Calculations on hexagonal W5B2C4(10-12) surface (space group P63/mmc, No. 194) with r2SCAN yield a workfunction of 4.8 eV.
Calculations on orthorhombic Ti3O4F(1 1 1) surface (space group Cmcm, No. 63) with PBEsol yield a workfunction of 4.1 eV.
Calculations on orthorhombic Pt2Ta(0 3 1) surface (space group Immm, No. 71) with r2SCAN yield a workfunction of 5.0 eV.
Calculations on the (10-11) surface of Sc2MoTc3 (space group P63/mmc) with r2SCAN yield a workfunction of 3.4 eV.
With PBEsol, we obtain for the (021) surface of Y4BS3 (space group Cmmm) a workfunction of 3.0 eV.
With r2SCAN, we obtain for the (01-13) surface of Li3Ag2Zn4 (space group P-3m1) a workfunction of 4.0 eV.
With r2SCAN+rVV10, we obtain for the (100) surface of BaInSbF (space group P4/nmm) a workfunction of 3.2 eV.
Calculations on the (201) surface of Mn2NiBe (space group P4/nmm) with r2SCAN yield a workfunction of 4.4 eV.
With r2SCAN, we obtain for hexagonal TaScB4(10-13) surface (space group P6/mmm, No. 191) a workfunction of 4.0 eV.
Calculations on orthorhombic Ag3Mn(0 1 0) surface (space group Imma, No. 74) with r2SCAN yield a workfunction of 4.0 eV.
With PBEsol, we obtain for tetragonal Re3NbTa4(1 0 3) surface (space group P4/mmm, No. 123) a workfunction of 4.5 eV.
Calculations on the (001) surface of CuB3S4 (space group C2/m) with r2SCAN yield a workfunction of 4.8 eV.
Calculations on tetragonal YCa3O4(1 0 0) surface (space group I4/mmm, No. 139) with r2SCAN yield a workfunction of 3.1 eV.
With r2SCAN, we obtain for tetragonal Rh2B(1 1 0) surface (space group P42/mnm, No. 136) a workfunction of 4.4 eV.
Calculations on hexagonal ordered MoGe0.5Si0.5(11-20) surface (space group P-6m2, No. 187) with r2SCAN yield a workfunction of 4.7 eV.
With r2SCAN, we obtain for hexagonal CoLi2Si3(11-20) surface (space group P63/mmc, No. 194) (spin-restricted) a workfunction of 4.3 eV.